Calculated properties

Compound & Symmetry & Case & Method & Remark & E$_f$ [eV] \\
\hline
cubic NbPtCu$_4$ & F$\bar{4}$3m & neutral platinum-site vacancy, 24-atom cell, from the pure elements & r²SCAN & - & 3.59 \\
CoPt3Ni2 & C2/m & neutral Ni vacancy (site 3 of 3), 36-atom cell, from the pure elements & BEEF-vdW & doubtful: it includes the strain energy of another functional's geometry & 0.96 \\